| Compound | Space group | System | Method | Result |
|---|---|---|---|---|
| NbNi2Si2 | I4/mmm | Al substituting for Ni, 1 in 10 | LDA | mean density of states in a window of roughly ±0.4 eV centred on EF 0.423 states/eV per atom |
| Ni5 Sn5 Ta4 | I-4 | - | vdW-DF3-opt2 | theoretical largest eigenvalue gap in the neighborhood of the Fermi level 0.516 eV; theoretical E_gap (HOMO-LUMO) 0.516 eV |
| Cu2 Ni1 Zn3 | P-3m1 | Ni_{Zn} (q = 0) (next to 5 Cu and 3 Ni), 36-atom cell, chemical potentials of the pure elements | SevenNet-0 (machine-learned potential) | ΔEf 0.30 eV |
| As2 Ca1 O8 Sr2 | R-3m | - | MACE-MPA-0 (machine-learned potential) | E_f -2.41 eV/atom |